Task: estimate the GGA-PBEsol result for BaCdAl2Si (Imm2, No. 44).
Answer: density of states within about 0.2 eV of the Fermi level 0.268 states/eV per atom, shear modulus (Hill average) 37.75 GPa, Young's modulus (Hill average) 93.20 GPa, Poisson's ratio (Hill average) 0.234, longitudinal speed of sound in a polycrystal 4.742 km/s and transverse speed of sound in a polycrystal 2.792 km/s

Task: estimate the GGA-PBEsol result for ordered CdS0.5Se0.5 (R3m, No. 160) ((0001) plane strained biaxially by +3%).
Answer: energy relative to the unstrained cell 13.21 meV/atom and mean in-plane stress, positive in tension 2.637 GPa

Q: What does LDA give for NbIrSi (F-43m)?
A: The elastic constant C44 is 107.5 GPa, the Poisson's ratio (Hill average) is 0.327, the longitudinal speed of sound in a polycrystal is 5.781 km/s, the transverse speed of sound in a polycrystal is 2.929 km/s and the elastic Debye temperature is 381.9 K.

Task: estimate the r²SCAN+rVV10 result for Y2IrSi2 (P4/mbm, No. 127).
Answer: calculated band gap 0.00 eV

Q: What does rVV10 give for Sc3BrCl2I6 (Cm)?
A: The formation energy is -1.61 eV/atom.

Task: estimate the GGA-PBEsol result for Cd2ZnSe2Te (P3m1, No. 156).
Answer: elastic constant C13 34.74 GPa, elastic constant C33 87.66 GPa, elastic constant C44 15.36 GPa, Poisson's ratio (Hill average) 0.344, longitudinal speed of sound in a polycrystal 3.664 km/s and transverse speed of sound in a polycrystal 1.788 km/s

Task: estimate the r²SCAN result for BaAuSn (P6_3/mmc, No. 194).
Answer: volume 32.1 Å³/atom

Q: What does mBEEF give for Ti2Rh2Co3Ni (Fmmm, No. 69)?
A: The density of states within about 0.2 eV of the Fermi level is 0.742 states/eV per atom.